Q: What does HSE06@PBE give for a sheet of Janus SnSSe (space group P3m1) (3 layers) (remark: doubtful)?
A: The electron affinity is 5.58 eV.